{"compound": "La₂WN₄", "space_group": "Fddd", "system": "holes", "method": "HSE06+SOC", "Seebeck coefficient at 900 K and a carrier concentration of 1e+18 cm⁻³ [μV K⁻¹]": 794, "Seebeck coefficient at 900 K and a carrier concentration of 1e+19 cm⁻³ [μV K⁻¹]": 596, "Seebeck coefficient at 900 K and a carrier concentration of 1e+20 cm⁻³ [μV K⁻¹]": 398, "Seebeck coefficient at 900 K and a carrier concentration of 1e+21 cm⁻³ [μV K⁻¹]": 207}
{"compound": "Ta₁₂WO₃₃", "space_group": "C2", "method": "DFT (r2SCAN)", "closest W–O contact distance [Å]": 1.77, "closest Ta–O contact distance [Å]": 1.79}
{"compound": "HoSeF", "space_group": "Pnma", "system": "at 600 K", "method": "DFT (r2SCAN)", "median mean free path (MFP) of heat-conducting phonons [nm]": 12, "median velocity of the phonons responsible for heat conduction [km s⁻¹]": 2.0, "median lifetime of the phonons responsible for heat conduction [ps]": 5.7}
{"compound": "Dy₃TaO₇", "space_group": "C222₁", "method": "DFT (r2SCAN)", "Dy-projected mean phonon frequency [cm-1]": 135, "Ta-projected mean phonon frequency [cm-1]": 182, "O-projected mean phonon frequency [cm-1]": 429}
{"compound": "Y₄C₃", "space_group": "I-43d", "method": "DFT (r2SCAN)", "√⟨u²⟩ per Cartesian component for Y at 298 K [Å]": 0.080, "√⟨u²⟩ per Cartesian component for C at 298 K [Å]": 0.111}
{"compound": "Bi4Ge3O12", "space_group": "I-43d", "method": "DFT (r2SCAN)", "Fröhlich polaron constant α of conduction electrons": 4.99, "stabilisation energy of the electron polaron [meV]": 288, "hole–LO-phonon Fröhlich coupling α_h": 4.44, "E_bind of the hole polaron [meV]": 254, "polaron-renormalized hole effective mass [m_e]": 7.1, "average LO phonon energy [meV]": 54}
{"compound": "Ba2Zn2O2TeSe", "space_group": "P3m1", "method": "DFT (r2SCAN)", "r.m.s. amplitude of thermal vibration of Te along the c-axis at T = 298 K [Å]": 0.099, "r.m.s. amplitude of thermal vibration of Te transverse to the c-axis at T = 298 K [Å]": 0.101, "r.m.s. amplitude of thermal vibration of Se along the c-axis at T = 298 K [Å]": 0.098, "r.m.s. amplitude of thermal vibration of Se transverse to the c-axis at T = 298 K [Å]": 0.098}
{"compound": "La3MnAlS7", "space_group": "P63", "method": "r²SCAN and HSE06", "remark": "signs depend on the cell's orientation", "e14 [C/m2]": -0.05, "e15 [C/m2]": 0.09, "e31 [C/m2]": 0.14, "e33 [C/m2]": -1.75}
{"compound": "rocksalt magnesium selenide", "space_group": "Fm-3m", "system": "at 300 K", "method": "DFT (r2SCAN)", "phonon frequency below which 50% of the heat is carried [cm-1]": 53, "phonon frequency below which 90% of the heat is carried [cm-1]": 139}
{"compound": "AsP₃", "space_group": "Cm", "system": "holes", "method": "HSE06+SOC", "Seebeck coefficient at 600 K and a carrier concentration of 1e+18 cm⁻³ [μV K⁻¹]": 348, "Seebeck coefficient at 600 K and a carrier concentration of 1e+19 cm⁻³ [μV K⁻¹]": 383, "Seebeck coefficient at 600 K and a carrier concentration of 1e+20 cm⁻³ [μV K⁻¹]": 193, "Seebeck coefficient at 600 K and a carrier concentration of 1e+21 cm⁻³ [μV K⁻¹]": 48}
{"compound": "Sr4Ta2O9", "space_group": "P63/m", "system": "electrons", "method": "HSE06+SOC", "Seebeck coefficient at 300 K and a carrier concentration of 1e+18 cm⁻³ [μV K⁻¹]": -469, "Seebeck coefficient at 300 K and a carrier concentration of 1e+19 cm⁻³ [μV K⁻¹]": -274, "Seebeck coefficient at 300 K and a carrier concentration of 1e+20 cm⁻³ [μV K⁻¹]": -106, "Seebeck coefficient at 300 K and a carrier concentration of 1e+21 cm⁻³ [μV K⁻¹]": -26}
{"compound": "tetragonal yttrium oxyfluoride", "method": "DFT (r2SCAN)", "percent change in lattice parameter a per 1% change in volume": 0.31, "% change in c per 1% change in cell volume": 0.37}
{"compound": "Tl₂SnO₃", "space_group": "Pnma", "method": "DFT (r2SCAN)", "r.m.s. amplitude of vibration of thallium parallel to the a axis at 298 K [Å]": 0.141, "rms displacement u_rms of Tl along [010] at T = 298 K [Å]": 0.112, "r.m.s. amplitude of thermal vibration of Tl along the c-axis at T = 298 K [Å]": 0.148, "r.m.s. amplitude of vibration of tin parallel to the a axis at 298 K [Å]": 0.085, "rms displacement u_rms of Sn along [010] at T = 298 K [Å]": 0.066, "r.m.s. amplitude of thermal vibration of Sn along the c-axis at T = 298 K [Å]": 0.084}
{"compound": "MgAlBO4", "space_group": "Pnma", "system": "electrons", "method": "HSE06+SOC", "Seebeck coefficient at 900 K and a carrier concentration of 1e+18 cm⁻³ [μV K⁻¹]": -538, "Seebeck coefficient at 900 K and a carrier concentration of 1e+19 cm⁻³ [μV K⁻¹]": -341, "Seebeck coefficient at 900 K and a carrier concentration of 1e+20 cm⁻³ [μV K⁻¹]": -159}
{"compound": "Rb3(B12H12)Br", "space_group": "R-3m", "system": "electrons", "method": "r²SCAN+SOC", "highest power factor normalised by the relaxation time at 600 K with a Seebeck coefficient of magnitude no less than 100 microvolts per K [×10¹⁰ W/(m K² s)]": 7.5, "highest power factor normalised by the relaxation time at 900 K with a Seebeck coefficient of magnitude no less than 100 microvolts per K [×10¹⁰ W/(m K² s)]": 15}
{"compound": "CoB (cobalt monoboride)", "space_group": "Pnma", "system": "holes", "method": "r²SCAN+SOC", "remark": "The undoped crystal's own electrons and holes change the coefficient by 10 μV/K or more up to 10²¹ per cm³ at 300 K, up to 10²¹ at 600 K and up to 10²¹ at 900 K, and the second set's often at heavier doping and lower temperature too. Those values, of which some even have their sign reversed, hang on the overlap, and on giving electrons and holes the same relaxation time. r2SCAN can close a real gap. HSE06 gives these bands a gap of 0.11 eV", "Seebeck coefficient at 600 K and a carrier concentration of 1e+18 cm⁻³ [μV K⁻¹]": -9, "Seebeck coefficient at 600 K and a carrier concentration of 1e+19 cm⁻³ [μV K⁻¹]": -8, "Seebeck coefficient at 600 K and a carrier concentration of 1e+20 cm⁻³ [μV K⁻¹]": 2, "Seebeck coefficient at 600 K and a carrier concentration of 1e+21 cm⁻³ [μV K⁻¹]": 80}